Simulation summary

At the DFT-r2SCAN level, Y2Rh3PtSi4 (space group Ibam) shows a magnetic moment of 0.00 μB per atom.
At the DFT-r2SCAN level, CsLuSe2 (space group P6_3/mmc) shows a density of 6.18 g/cm³, an energy above competing phases of -58 meV/atom and a cohesive energy of 4.46 eV/atom.
According to DFT-r2SCAN, ordered Na1.6Li0.4O (space group R-3m) has a calculated band gap of 2.86 eV.
According to r²SCAN+U, KSrCo2O4 (space group I-4) has a volume of 14.2 Å³ per atom.